Computed values

compound & functional & result \\
\hline
B(OMe)(NMe2)2, 400 °C & B3LYP-D3(BJ) & transition state energy E_TS on the oxide surface 0.35 eV; oxide-surface reaction energy -0.65 eV \\
SiHMe2(N1CCCC1), 100 °C & our DFT code (PBE-D3) & transition state energy E_TS on the oxide surface 0.06 eV; oxide-surface reaction energy -0.59 eV; log₁₀ of the selectivity S for oxide 9.73 \\
trifluoro(methylamino)silane at 230 °C & our DFT code (PBE-D3) & transition state energy E_TS on the oxide surface 0.34 eV; oxide-surface reaction energy -0.50 eV; log₁₀ of the selectivity S for oxide 1.50; log10 hole-coating exposure (Pa·s) 5.88 \\
GeMe3(NEt2), 100 °C & B3LYP-D3(BJ) & transition state energy E_TS on the oxide surface 0.03 eV; oxide-surface reaction energy -0.70 eV \\
N,N,N′,N′,N′′,N′′,1-heptamethylsilanetriamine at 350 °C & B3LYP-D3(BJ) & transition state energy E_TS on the oxide surface 0.36 eV; oxide-surface reaction energy -0.87 eV \\
Me2N–GeMe3 precursor at a temperature of 330 °C & our DFT code (PBE-D3) & transition state energy E_TS on the oxide surface 0.00 eV; oxide-surface reaction energy -0.55 eV; log₁₀ of the selectivity S for oxide 6.22; log10 hole-coating exposure (Pa·s) 3.22 \\
SiHMeCl2, 300 °C & our DFT code (PBE-D3) & transition state energy E_TS on the oxide surface 0.46 eV; oxide-surface reaction energy -0.26 eV; log₁₀ of the selectivity S for oxide -5.76; log10 hole-coating exposure (Pa·s) 1.38 \\
(dimethylamino)triethyltin at 350 °C & PySCF (B3LYP, small basis) & transition state energy E_TS on the oxide surface -0.40 eV; oxide-surface reaction energy -0.74 eV; log₁₀ of the selectivity S for oxide 8.68; log10 hole-coating exposure (Pa·s) 1.57; log₁₀ θ (slower surface) -6.49 \\
N,N,N′,N′,N′′,N′′,1-heptamethylsilanetriamine at 150 °C & B3LYP-D3(BJ) & transition state energy E_TS on the oxide surface 0.36 eV; oxide-surface reaction energy -0.87 eV \\
MeBCl2 at 150 °C & PySCF (B3LYP, small basis) & transition state energy E_TS on the oxide surface 0.40 eV; oxide-surface reaction energy -0.47 eV; log₁₀ of the selectivity S for oxide -2.00; log₁₀ θ (slower surface) -1.52 \\
GeH2[N(CH3)2]2 precursor at 120 °C & B3LYP-D3(BJ) & transition state energy E_TS on the oxide surface -0.05 eV; oxide-surface reaction energy -0.55 eV \\
bis(dimethylamino)dimethylsilane at 200 °C & our DFT code (PBE-D3) & transition state energy E_TS on the oxide surface 0.25 eV; oxide-surface reaction energy -0.68 eV; log₁₀ of the selectivity S for oxide 8.42 \\
GeHMe2(N1CCC1), 110 °C & B3LYP-D3(BJ) & transition state energy E_TS on the oxide surface -0.04 eV; oxide-surface reaction energy -0.50 eV \\
GeH2Cl2 reacting at 200°C & B3LYP-D3(BJ) & transition state energy E_TS on the oxide surface 0.50 eV; oxide-surface reaction energy 0.11 eV \\
B(C(C(F)(F)F)C(F)(F)F)Cl2, 200 °C & our DFT code (PBE-D3) & transition state energy E_TS on the oxide surface 0.09 eV; oxide-surface reaction energy -0.64 eV; log₁₀ of the selectivity S for oxide -3.08 \\
Me2BSMe at 200 °C & PySCF (B3LYP, small basis) & transition state energy E_TS on the oxide surface 0.59 eV; oxide-surface reaction energy -0.46 eV; log₁₀ of the selectivity S for oxide 0.96; log10 hole-coating exposure (Pa·s) 9.10 \\